{"formula": "rhombohedral PbTi(BO3)2", "sg": "R-3, No. 148", "xc": "HSE06 hybrid DFT", "computed band gap [eV]": 3.98}
{"formula": "trigonal Ag8Al7CrO16", "sg": "P-3m1, No. 164", "xc": "r²SCANh", "magnetization M [Bohr magnetons per atom]": 0.00}
{"formula": "orthorhombic gallium ferrite", "sg": "Pna2_1, No. 33", "xc": "r²SCAN+U", "shear elastic modulus [GPa]": 77, "modulus of elasticity [GPa]": 203}
{"formula": "triclinic Ba8GaRh7F40", "sg": "P-1, No. 2", "xc": "r2SCAN meta-GGA", "atomic volume [Å3/atom]": 14.2}
{"formula": "honeycomb sodium iridate", "xc": "r2SCAN meta-GGA", "remark": "the magnetic order is undecided", "magnetization M [Bohr magnetons per atom]": 0.00}
{"formula": "Ba2Zn3Si", "sg": "Fmmm", "case": "(012) surface", "xc": "r2SCAN meta-GGA", "surface energy [J m-2]": 0.58}
{"formula": "hexagonal GdSiB", "sg": "P-6m2, No. 187", "xc": "r²SCAN+rVV10", "computed band gap [eV]": 0.00}
{"formula": "TiW2O8", "sg": "C2/c", "xc": "HSE06 hybrid DFT", "ΔEf [eV per atom]": -2.28}
{"formula": "B1 zinc oxide", "case": "Cl_i center", "xc": "the study of a defect (r²SCAN, against HSE06's band edges)", "defect formation energy for a midgap Fermi level, minimized over the allowed atomic chemical potentials [eV]": 6.57, "energy to form the interstitial from its elemental reservoir at a mid-gap Fermi level [eV]": 5.37}
{"formula": "GdNiGa2", "sg": "Cmcm", "xc": "r2SCAN meta-GGA", "ΔEf [eV per atom]": -0.65}
{"formula": "HgBeTe2", "sg": "I-42d", "xc": "evGW0", "computed band gap [eV]": 2.09}
{"formula": "monoclinic Hg5Se (001)", "sg": "C2/m, No. 12", "xc": "r²SCAN+rVV10", "surface energy [J m-2]": 0.39}
{"formula": "L10 TiGa (110)", "xc": "the study of adsorption in the RPA (on RPBE's orbitals and structures)", "E_top − E_other for CO (RPA, most favorable other site) [eV]": 0.26}
{"formula": "Ni2V4O9", "sg": "P-3c1", "xc": "r2SCAN meta-GGA", "incompressibility [GPa]": 214}
{"formula": "monoclinic HgIn4Te2Se", "sg": "P2/m, No. 10", "case": "V_Se^0 center, Se-rich", "xc": "r²SCAN+rVV10", "defect formation enthalpy ΔHf [eV]": 1.68}
{"formula": "monoclinic Zn2BeO3", "sg": "Cc, No. 9", "xc": "r²SCAN+rVV10", "ΔEf [eV per atom]": -2.07}
{"formula": "monoclinic Ag2MgGeO4", "sg": "Pc, No. 7", "xc": "r²SCAN+rVV10", "incompressibility [GPa]": 98}
{"formula": "orthorhombic Dy2Ir2Zn (001)", "sg": "Immm, No. 71", "xc": "r2SCAN meta-GGA", "surface energy [J m-2]": 1.37}
{"formula": "LaPt2Ge2", "sg": "P4/nmm", "case": "(201) surface", "xc": "r²SCAN+rVV10", "surface energy [J m-2]": 1.44}
{"formula": "β-ZnP2", "sg": "P21/c", "xc": "HSE06 hybrid DFT", "computed Eg (direct) [eV]": 1.45, "experiment": "band gap = 1.6 eV (black modification (type 2), single crystal, 2 K, from D exciton series, E perpendicular to c)"}
{"formula": "Ag2MgGeTe4", "sg": "I-42m", "xc": "HSE06 hybrid DFT", "computed Eg (direct) [eV]": 0.82, "mass density [g/cm^3]": 5.32, "energy relative to competing phases [meV per atom]": 8}
{"formula": "monoclinic Sr2(O2)F2", "sg": "C2/m, No. 12", "xc": "RPA on RPBE's orbitals, for r²SCAN+rVV10's lowest face", "E_surf (RPA) [J m-2]": 0.49}
{"formula": "M'-yttrium tantalate", "case": "Sn_Ta center", "xc": "r²SCAN, against HSE06's band edges", "acceptor transition level relative to the valence band maximum [eV]": 1.30, "energy separation between the deepest defect level and the nearest band edge [eV]": 1.30}
{"formula": "tetragonal Zn2GeSe4 (105)", "sg": "I-4, No. 82", "xc": "r2SCAN meta-GGA", "remark": "may be polar", "surface energy [J m-2]": 0.55}